{"formula": "AgTaO3(1 0 0) slab", "sg": "C2/c, #15", "xc": "r²SCAN", "surface energy [J/m2]": 0.67}
{"formula": "Y2RuCu", "sg": "Fm-3m", "case": "(110) surface", "xc": "r²SCAN", "surface energy [J/m2]": 1.31}
{"formula": "MgNb2Ir2Zn3(1 1 1) slab", "sg": "I-42d, #122", "xc": "r²SCAN", "remark": "may be polar", "surface energy [J/m2]": 2.05}
{"formula": "WN2(1 0 0) slab", "sg": "Fd-3m, #227", "xc": "r2SCAN+rVV10", "remark": "may be polar", "surface energy [J/m2]": 2.22}
{"formula": "ZrFeCo", "sg": "Imma", "case": "(112) surface", "xc": "r²SCAN", "surface energy [J/m2]": 2.40}
{"formula": "Ag2CdGeS4(0 1 1) slab", "sg": "Pna21, #33", "xc": "r2SCAN+rVV10", "surface energy [J/m2]": 0.53}
{"formula": "Si2O(BO3)2(0 0 1) slab", "sg": "Cm, #8", "xc": "r2SCAN+rVV10", "remark": "may be polar", "surface energy [J/m2]": 2.21}
{"formula": "Co15Ga16Sn(1 1 1) slab", "sg": "Fm-3m, #225", "xc": "r²SCAN", "surface energy [J/m2]": 1.21}